Relaxed structures from a DFT study of OOH adsorbed on Ir(111) precovered with 9.7 O per nm²

They can include metastable forms and reference structures, such as a clean host or a free molecule. Learned potentials proposed many of the starting structures, and made any amorphous part.

A slab (HIr96O12), relaxed in rev-vdW-DF2 with the first 64 atoms held:
109
Lattice="10.9144 0 0 -5.4572 9.4522 0 0 0 27.5" pbc="T T F"
Ir 1.364 0.788 6
Ir 4.093 0.788 6
Ir 6.822 0.788 6
Ir 9.55 0.788 6
Ir 0 3.151 6
Ir 2.729 3.151 6
Ir 5.457 3.151 6
Ir 8.186 3.151 6
Ir -1.364 5.514 6
Ir 1.364 5.514 6
Ir 4.093 5.514 6
Ir 6.822 5.514 6
Ir -2.729 7.877 6
Ir 0 7.877 6
Ir 2.729 7.877 6
Ir 5.457 7.877 6
Ir 0 0 8.228
Ir 2.729 0 8.228
Ir 5.457 0 8.228
Ir 8.186 0 8.228
Ir -1.364 2.363 8.228
Ir 1.364 2.363 8.228
Ir 4.093 2.363 8.228
Ir 6.822 2.363 8.228
Ir -2.729 4.726 8.228
Ir 0 4.726 8.228
Ir 2.729 4.726 8.228
Ir 5.457 4.726 8.228
Ir -4.093 7.089 8.228
Ir -1.364 7.089 8.228
Ir 1.364 7.089 8.228
Ir 4.093 7.089 8.228
Ir 0 1.575 10.456
Ir 2.729 1.575 10.456
Ir 5.457 1.575 10.456
Ir 8.186 1.575 10.456
Ir -1.364 3.938 10.456
Ir 1.364 3.938 10.456
Ir 4.093 3.938 10.456
Ir 6.822 3.938 10.456
Ir -2.729 6.301 10.456
Ir 0 6.301 10.456
Ir 2.729 6.301 10.456
Ir 5.457 6.301 10.456
Ir -4.093 8.665 10.456
Ir -1.364 8.665 10.456
Ir 1.364 8.665 10.456
Ir 4.093 8.665 10.456
Ir 1.364 0.788 12.684
Ir 4.093 0.788 12.684
Ir 6.822 0.788 12.684
Ir 9.55 0.788 12.684
Ir 0 3.151 12.684
Ir 2.729 3.151 12.684
Ir 5.457 3.151 12.684
Ir 8.186 3.151 12.684
Ir -1.364 5.514 12.684
Ir 1.364 5.514 12.684
Ir 4.093 5.514 12.684
Ir 6.822 5.514 12.684
Ir -2.729 7.877 12.684
Ir 0 7.877 12.684
Ir 2.729 7.877 12.684
Ir 5.457 7.877 12.684
Ir 5.458 0 14.91
Ir 8.203 0.012 14.907
Ir 6.83 2.341 14.905
Ir -1.349 2.371 14.921
Ir 1.384 2.376 14.91
Ir 4.082 2.375 14.906
Ir 0.002 4.726 14.858
Ir 2.733 4.721 14.95
Ir 5.461 4.746 14.879
Ir 8.184 4.713 14.906
Ir -4.089 7.085 14.936
Ir -1.345 7.101 14.918
Ir 1.357 7.07 14.92
Ir 4.074 7.081 14.884
Ir -2.743 9.443 14.886
Ir 5.451 9.451 14.923
Ir 5.515 1.543 17.13
Ir -0.06 1.561 17.141
Ir 6.841 3.926 17.083
Ir -2.771 6.192 17.136
Ir 1.35 8.701 17.095
Ir 2.758 1.635 17.176
Ir 8.16 1.559 17.157
Ir -1.421 3.901 17.162
Ir 1.387 3.905 17.204
Ir 4.089 3.888 17.174
Ir -0.018 6.321 17.202
Ir 2.716 6.328 17.244
Ir 5.492 6.268 17.166
Ir -4.098 8.681 17.181
Ir -1.26 8.672 17.165
Ir 4.065 8.722 17.163
O -2.668 7.824 18.345
O 1.355 0.833 18.424
O -0.062 3.111 18.431
O 5.571 3.132 18.441
O 4.143 5.469 18.444
O 5.425 7.872 18.437
O 4.161 0.794 18.462
O -1.422 5.475 18.462
O 1.328 5.492 18.475
O 2.662 7.997 18.456
O 8.245 1.686 19.137
O 7.172 1.055 19.849
H 6.583 1.823 20.035

A slab (HIr96O12), relaxed in rev-vdW-DF2 with the first 64 atoms held:
109
Lattice="10.9144 0 0 -5.4572 9.4522 0 0 0 27.5" pbc="T T F"
Ir 1.364 0.788 6
Ir 4.093 0.788 6
Ir 6.822 0.788 6
Ir 9.55 0.788 6
Ir 0 3.151 6
Ir 2.729 3.151 6
Ir 5.457 3.151 6
Ir 8.186 3.151 6
Ir -1.364 5.514 6
Ir 1.364 5.514 6
Ir 4.093 5.514 6
Ir 6.822 5.514 6
Ir -2.729 7.877 6
Ir 0 7.877 6
Ir 2.729 7.877 6
Ir 5.457 7.877 6
Ir 0 0 8.228
Ir 2.729 0 8.228
Ir 5.457 0 8.228
Ir 8.186 0 8.228
Ir -1.364 2.363 8.228
Ir 1.364 2.363 8.228
Ir 4.093 2.363 8.228
Ir 6.822 2.363 8.228
Ir -2.729 4.726 8.228
Ir 0 4.726 8.228
Ir 2.729 4.726 8.228
Ir 5.457 4.726 8.228
Ir -4.093 7.089 8.228
Ir -1.364 7.089 8.228
Ir 1.364 7.089 8.228
Ir 4.093 7.089 8.228
Ir 0 1.575 10.456
Ir 2.729 1.575 10.456
Ir 5.457 1.575 10.456
Ir 8.186 1.575 10.456
Ir -1.364 3.938 10.456
Ir 1.364 3.938 10.456
Ir 4.093 3.938 10.456
Ir 6.822 3.938 10.456
Ir -2.729 6.301 10.456
Ir 0 6.301 10.456
Ir 2.729 6.301 10.456
Ir 5.457 6.301 10.456
Ir -4.093 8.665 10.456
Ir -1.364 8.665 10.456
Ir 1.364 8.665 10.456
Ir 4.093 8.665 10.456
Ir 1.364 0.788 12.684
Ir 4.093 0.788 12.684
Ir 6.822 0.788 12.684
Ir 9.55 0.788 12.684
Ir 0 3.151 12.684
Ir 2.729 3.151 12.684
Ir 5.457 3.151 12.684
Ir 8.186 3.151 12.684
Ir -1.364 5.514 12.684
Ir 1.364 5.514 12.684
Ir 4.093 5.514 12.684
Ir 6.822 5.514 12.684
Ir -2.729 7.877 12.684
Ir 0 7.877 12.684
Ir 2.729 7.877 12.684
Ir 5.457 7.877 12.684
Ir -1.36 7.089 14.847
Ir 8.202 0.011 14.913
Ir -1.359 2.364 14.943
Ir 1.347 2.357 14.89
Ir 4.091 2.359 14.904
Ir 6.837 2.357 14.89
Ir 0.003 4.702 14.905
Ir 2.733 4.723 14.934
Ir 5.474 4.74 14.905
Ir 8.173 4.738 14.917
Ir -4.087 7.085 14.948
Ir 1.363 7.078 14.905
Ir 4.092 7.103 14.888
Ir -2.739 9.441 14.879
Ir 0.008 9.45 14.931
Ir 5.46 9.433 14.919
Ir 2.741 1.605 17.078
Ir 4.054 3.862 17.119
Ir 0.016 6.29 17.094
Ir 2.658 6.277 17.133
Ir -1.34 8.662 17.094
Ir 5.352 1.541 17.155
Ir 8.184 1.569 17.226
Ir 0.043 1.657 17.167
Ir -1.293 3.951 17.158
Ir 1.374 3.962 17.156
Ir 6.812 3.991 17.173
Ir 5.501 6.248 17.179
Ir -2.715 6.28 17.198
Ir 1.264 8.567 17.153
Ir -4.053 8.691 17.244
Ir 4.094 8.643 17.256
O 6.717 0.719 18.395
O 5.405 3.119 18.444
O 8.201 3.213 18.433
O 4.027 5.441 18.392
O 9.619 0.849 18.472
O 1.458 0.915 18.457
O -1.263 5.532 18.454
O 2.619 7.816 18.461
O 5.489 7.795 18.473
O -2.595 7.91 18.462
O 1.448 3.816 19.133
O 1.407 5.066 19.841
H 2.357 5.186 20.074

A slab (HIr96O12), relaxed in rev-vdW-DF2 with the first 64 atoms held:
109
Lattice="10.9144 0 0 -5.4572 9.4522 0 0 0 27.5" pbc="T T F"
Ir 1.364 0.788 6
Ir 4.093 0.788 6
Ir 6.822 0.788 6
Ir 9.55 0.788 6
Ir 0 3.151 6
Ir 2.729 3.151 6
Ir 5.457 3.151 6
Ir 8.186 3.151 6
Ir -1.364 5.514 6
Ir 1.364 5.514 6
Ir 4.093 5.514 6
Ir 6.822 5.514 6
Ir -2.729 7.877 6
Ir 0 7.877 6
Ir 2.729 7.877 6
Ir 5.457 7.877 6
Ir 0 0 8.228
Ir 2.729 0 8.228
Ir 5.457 0 8.228
Ir 8.186 0 8.228
Ir -1.364 2.363 8.228
Ir 1.364 2.363 8.228
Ir 4.093 2.363 8.228
Ir 6.822 2.363 8.228
Ir -2.729 4.726 8.228
Ir 0 4.726 8.228
Ir 2.729 4.726 8.228
Ir 5.457 4.726 8.228
Ir -4.093 7.089 8.228
Ir -1.364 7.089 8.228
Ir 1.364 7.089 8.228
Ir 4.093 7.089 8.228
Ir 0 1.575 10.456
Ir 2.729 1.575 10.456
Ir 5.457 1.575 10.456
Ir 8.186 1.575 10.456
Ir -1.364 3.938 10.456
Ir 1.364 3.938 10.456
Ir 4.093 3.938 10.456
Ir 6.822 3.938 10.456
Ir -2.729 6.301 10.456
Ir 0 6.301 10.456
Ir 2.729 6.301 10.456
Ir 5.457 6.301 10.456
Ir -4.093 8.665 10.456
Ir -1.364 8.665 10.456
Ir 1.364 8.665 10.456
Ir 4.093 8.665 10.456
Ir 1.364 0.788 12.684
Ir 4.093 0.788 12.684
Ir 6.822 0.788 12.684
Ir 9.55 0.788 12.684
Ir 0 3.151 12.684
Ir 2.729 3.151 12.684
Ir 5.457 3.151 12.684
Ir 8.186 3.151 12.684
Ir -1.364 5.514 12.684
Ir 1.364 5.514 12.684
Ir 4.093 5.514 12.684
Ir 6.822 5.514 12.684
Ir -2.729 7.877 12.684
Ir 0 7.877 12.684
Ir 2.729 7.877 12.684
Ir 5.457 7.877 12.684
Ir 8.171 0.017 14.902
Ir -1.337 2.351 14.875
Ir 1.371 2.35 14.918
Ir 4.075 2.371 14.919
Ir 6.825 2.361 14.925
Ir -2.736 4.738 14.903
Ir -0.011 4.725 14.906
Ir 2.732 4.723 14.932
Ir 5.466 4.714 14.88
Ir 1.377 7.072 14.903
Ir 4.11 7.096 14.896
Ir 6.81 7.099 14.915
Ir -2.711 9.446 14.872
Ir 0.012 9.44 14.933
Ir 5.461 9.43 14.907
Ir -1.347 7.081 14.957
Ir 5.504 1.532 17.148
Ir 0.032 1.623 17.138
Ir -1.327 3.927 17.068
Ir 1.358 3.955 17.134
Ir 2.696 6.282 17.122
Ir 1.426 8.721 17.142
Ir 2.707 1.641 17.173
Ir 8.176 1.585 17.151
Ir 4.04 3.928 17.171
Ir 6.84 3.962 17.211
Ir -0.019 6.157 17.189
Ir -2.698 6.29 17.157
Ir 5.431 6.35 17.183
Ir 4.135 8.622 17.157
Ir -4.166 8.654 17.185
Ir -1.426 8.684 17.195
O 0.052 7.821 18.335
O 4.105 0.838 18.436
O 9.565 0.801 18.404
O 5.432 3.111 18.416
O 8.311 3.179 18.45
O 6.832 5.553 18.445
O 2.723 7.857 18.449
O 1.346 0.844 18.465
O 4.028 5.501 18.458
O -2.762 7.852 18.451
O 1.233 4.135 19.12
O 0.373 5.309 19.384
H 1.024 5.947 19.766

A slab (HIr96O12), relaxed in rev-vdW-DF2 with the first 64 atoms held:
109
Lattice="10.9144 0 0 -5.4572 9.4522 0 0 0 27.5" pbc="T T F"
Ir 1.364 0.788 6
Ir 4.093 0.788 6
Ir 6.822 0.788 6
Ir 9.55 0.788 6
Ir 0 3.151 6
Ir 2.729 3.151 6
Ir 5.457 3.151 6
Ir 8.186 3.151 6
Ir -1.364 5.514 6
Ir 1.364 5.514 6
Ir 4.093 5.514 6
Ir 6.822 5.514 6
Ir -2.729 7.877 6
Ir 0 7.877 6
Ir 2.729 7.877 6
Ir 5.457 7.877 6
Ir 0 0 8.228
Ir 2.729 0 8.228
Ir 5.457 0 8.228
Ir 8.186 0 8.228
Ir -1.364 2.363 8.228
Ir 1.364 2.363 8.228
Ir 4.093 2.363 8.228
Ir 6.822 2.363 8.228
Ir -2.729 4.726 8.228
Ir 0 4.726 8.228
Ir 2.729 4.726 8.228
Ir 5.457 4.726 8.228
Ir -4.093 7.089 8.228
Ir -1.364 7.089 8.228
Ir 1.364 7.089 8.228
Ir 4.093 7.089 8.228
Ir 0 1.575 10.456
Ir 2.729 1.575 10.456
Ir 5.457 1.575 10.456
Ir 8.186 1.575 10.456
Ir -1.364 3.938 10.456
Ir 1.364 3.938 10.456
Ir 4.093 3.938 10.456
Ir 6.822 3.938 10.456
Ir -2.729 6.301 10.456
Ir 0 6.301 10.456
Ir 2.729 6.301 10.456
Ir 5.457 6.301 10.456
Ir -4.093 8.665 10.456
Ir -1.364 8.665 10.456
Ir 1.364 8.665 10.456
Ir 4.093 8.665 10.456
Ir 1.364 0.788 12.684
Ir 4.093 0.788 12.684
Ir 6.822 0.788 12.684
Ir 9.55 0.788 12.684
Ir 0 3.151 12.684
Ir 2.729 3.151 12.684
Ir 5.457 3.151 12.684
Ir 8.186 3.151 12.684
Ir -1.364 5.514 12.684
Ir 1.364 5.514 12.684
Ir 4.093 5.514 12.684
Ir 6.822 5.514 12.684
Ir -2.729 7.877 12.684
Ir 0 7.877 12.684
Ir 2.729 7.877 12.684
Ir 5.457 7.877 12.684
Ir 10.9 0.006 14.917
Ir 9.548 2.34 14.903
Ir 1.38 2.355 14.885
Ir 4.097 2.364 14.935
Ir 6.803 2.356 14.888
Ir -2.711 4.722 14.889
Ir 0.001 4.727 14.91
Ir 2.714 4.736 14.921
Ir 5.472 4.726 14.903
Ir -1.38 7.092 14.913
Ir 1.388 7.092 14.911
Ir 4.097 7.091 14.853
Ir 6.825 7.078 14.934
Ir -2.72 9.442 14.92
Ir 0.019 9.439 14.885
Ir 2.732 9.451 14.951
Ir -1.357 4.013 17.142
Ir 4.207 3.953 17.139
Ir 6.835 3.963 17.088
Ir -0.014 6.26 17.093
Ir -4.059 8.623 17.139
Ir 2.727 1.549 17.187
Ir -0.06 1.571 17.178
Ir 5.471 1.623 17.168
Ir 8.238 1.599 17.178
Ir 1.316 4.015 17.159
Ir -2.721 6.315 17.155
Ir 2.73 6.265 17.195
Ir 5.511 6.257 17.172
Ir -1.389 8.603 17.152
Ir 1.355 8.635 17.239
Ir 4.113 8.696 17.198
O 2.752 3.213 18.346
O 4.123 0.749 18.441
O 1.334 0.753 18.426
O 6.841 0.849 18.441
O 8.16 3.254 18.428
O 5.521 7.836 18.429
O -0.031 3.205 18.464
O 4.157 5.473 18.469
O -0.062 7.737 18.466
O 2.766 7.847 18.471
O -2.703 6.141 19.133
O -2.667 7.383 19.854
H -1.713 7.444 20.09

A slab (HIr96O12), relaxed in rev-vdW-DF2 with the first 64 atoms held:
109
Lattice="10.9144 0 0 -5.4572 9.4522 0 0 0 27.5" pbc="T T F"
Ir 1.364 0.788 6
Ir 4.093 0.788 6
Ir 6.822 0.788 6
Ir 9.55 0.788 6
Ir 0 3.151 6
Ir 2.729 3.151 6
Ir 5.457 3.151 6
Ir 8.186 3.151 6
Ir -1.364 5.514 6
Ir 1.364 5.514 6
Ir 4.093 5.514 6
Ir 6.822 5.514 6
Ir -2.729 7.877 6
Ir 0 7.877 6
Ir 2.729 7.877 6
Ir 5.457 7.877 6
Ir 0 0 8.228
Ir 2.729 0 8.228
Ir 5.457 0 8.228
Ir 8.186 0 8.228
Ir -1.364 2.363 8.228
Ir 1.364 2.363 8.228
Ir 4.093 2.363 8.228
Ir 6.822 2.363 8.228
Ir -2.729 4.726 8.228
Ir 0 4.726 8.228
Ir 2.729 4.726 8.228
Ir 5.457 4.726 8.228
Ir -4.093 7.089 8.228
Ir -1.364 7.089 8.228
Ir 1.364 7.089 8.228
Ir 4.093 7.089 8.228
Ir 0 1.575 10.456
Ir 2.729 1.575 10.456
Ir 5.457 1.575 10.456
Ir 8.186 1.575 10.456
Ir -1.364 3.938 10.456
Ir 1.364 3.938 10.456
Ir 4.093 3.938 10.456
Ir 6.822 3.938 10.456
Ir -2.729 6.301 10.456
Ir 0 6.301 10.456
Ir 2.729 6.301 10.456
Ir 5.457 6.301 10.456
Ir -4.093 8.665 10.456
Ir -1.364 8.665 10.456
Ir 1.364 8.665 10.456
Ir 4.093 8.665 10.456
Ir 1.364 0.788 12.684
Ir 4.093 0.788 12.684
Ir 6.822 0.788 12.684
Ir 9.55 0.788 12.684
Ir 0 3.151 12.684
Ir 2.729 3.151 12.684
Ir 5.457 3.151 12.684
Ir 8.186 3.151 12.684
Ir -1.364 5.514 12.684
Ir 1.364 5.514 12.684
Ir 4.093 5.514 12.684
Ir 6.822 5.514 12.684
Ir -2.729 7.877 12.684
Ir 0 7.877 12.684
Ir 2.729 7.877 12.684
Ir 5.457 7.877 12.684
Ir 0.005 0.02 14.875
Ir 5.454 0.015 14.885
Ir 6.826 2.346 14.924
Ir 1.366 2.361 14.939
Ir 4.11 2.374 14.919
Ir 9.528 2.352 14.883
Ir 0.008 4.738 14.9
Ir 2.729 4.705 14.912
Ir 5.448 4.737 14.914
Ir 8.188 4.715 14.906
Ir -1.353 7.091 14.92
Ir 1.38 7.099 14.911
Ir 4.085 7.101 14.903
Ir 6.829 7.061 14.91
Ir -2.733 9.44 14.907
Ir 2.731 9.429 14.91
Ir -1.435 3.945 17.1
Ir 6.913 3.968 17.117
Ir -2.743 6.268 17.14
Ir -0.051 6.271 17.131
Ir 5.517 6.303 17.14
Ir -4.08 8.648 17.084
Ir 2.66 1.453 17.151
Ir 0.014 1.558 17.161
Ir 8.199 1.608 17.166
Ir 1.325 3.965 17.193
Ir 4.135 3.957 17.221
Ir 2.742 6.393 17.172
Ir -1.437 8.611 17.155
Ir 1.406 8.632 17.175
Ir 4.09 8.635 17.17
Ir 5.462 1.551 17.255
O 9.572 0.783 18.443
O 2.704 3.056 18.375
O -0.118 3.189 18.43
O 1.345 5.566 18.433
O -0.068 7.833 18.411
O 4 0.708 18.472
O 6.88 0.753 18.468
O 5.598 3.234 18.457
O 4.127 5.585 18.451
O 5.574 7.889 18.451
O -2.722 6.387 19.125
O 7.732 5.175 19.764
H 6.922 5.498 20.218

A slab (Ir96O10), relaxed in rev-vdW-DF2 with the first 64 atoms held:
106
Lattice="10.9144 0 0 -5.4572 9.4522 0 0 0 27.5" pbc="T T F"
Ir 1.364 0.788 6
Ir 4.093 0.788 6
Ir 6.822 0.788 6
Ir 9.55 0.788 6
Ir 0 3.151 6
Ir 2.729 3.151 6
Ir 5.457 3.151 6
Ir 8.186 3.151 6
Ir -1.364 5.514 6
Ir 1.364 5.514 6
Ir 4.093 5.514 6
Ir 6.822 5.514 6
Ir -2.729 7.877 6
Ir 0 7.877 6
Ir 2.729 7.877 6
Ir 5.457 7.877 6
Ir 0 0 8.228
Ir 2.729 0 8.228
Ir 5.457 0 8.228
Ir 8.186 0 8.228
Ir -1.364 2.363 8.228
Ir 1.364 2.363 8.228
Ir 4.093 2.363 8.228
Ir 6.822 2.363 8.228
Ir -2.729 4.726 8.228
Ir 0 4.726 8.228
Ir 2.729 4.726 8.228
Ir 5.457 4.726 8.228
Ir -4.093 7.089 8.228
Ir -1.364 7.089 8.228
Ir 1.364 7.089 8.228
Ir 4.093 7.089 8.228
Ir 0 1.575 10.456
Ir 2.729 1.575 10.456
Ir 5.457 1.575 10.456
Ir 8.186 1.575 10.456
Ir -1.364 3.938 10.456
Ir 1.364 3.938 10.456
Ir 4.093 3.938 10.456
Ir 6.822 3.938 10.456
Ir -2.729 6.301 10.456
Ir 0 6.301 10.456
Ir 2.729 6.301 10.456
Ir 5.457 6.301 10.456
Ir -4.093 8.665 10.456
Ir -1.364 8.665 10.456
Ir 1.364 8.665 10.456
Ir 4.093 8.665 10.456
Ir 1.364 0.788 12.684
Ir 4.093 0.788 12.684
Ir 6.822 0.788 12.684
Ir 9.55 0.788 12.684
Ir 0 3.151 12.684
Ir 2.729 3.151 12.684
Ir 5.457 3.151 12.684
Ir 8.186 3.151 12.684
Ir -1.364 5.514 12.684
Ir 1.364 5.514 12.684
Ir 4.093 5.514 12.684
Ir 6.822 5.514 12.684
Ir -2.729 7.877 12.684
Ir 0 7.877 12.684
Ir 2.729 7.877 12.684
Ir 5.457 7.877 12.684
Ir -1.364 7.092 14.85
Ir 8.2 0.011 14.912
Ir 1.348 2.353 14.877
Ir 4.099 2.359 14.913
Ir 6.837 2.357 14.892
Ir -0.016 4.713 14.877
Ir 2.749 4.735 14.907
Ir 5.477 4.74 14.907
Ir 8.168 4.738 14.918
Ir 1.367 7.079 14.917
Ir 4.093 7.106 14.893
Ir -2.74 9.441 14.881
Ir 0.007 9.449 14.928
Ir 5.457 9.431 14.922
Ir -1.362 2.36 14.954
Ir -4.087 7.086 14.953
Ir 1.363 3.937 17.049
Ir 2.733 1.615 17.078
Ir 4.021 3.886 17.135
Ir 0.018 6.277 17.094
Ir -1.339 8.661 17.095
Ir 5.352 1.529 17.158
Ir 8.178 1.562 17.232
Ir 0.052 1.666 17.181
Ir -1.281 3.958 17.159
Ir 6.812 3.991 17.173
Ir 2.658 6.237 17.163
Ir 5.495 6.241 17.186
Ir -2.714 6.277 17.201
Ir 1.257 8.57 17.157
Ir -4.053 8.698 17.246
Ir 4.091 8.638 17.252
O 6.716 0.718 18.413
O 5.398 3.122 18.422
O 8.205 3.214 18.425
O 4.043 5.446 18.424
O 2.615 7.804 18.449
O 9.622 0.845 18.468
O 1.461 0.915 18.472
O -1.259 5.535 18.469
O 5.489 7.797 18.467
O -2.598 7.907 18.459
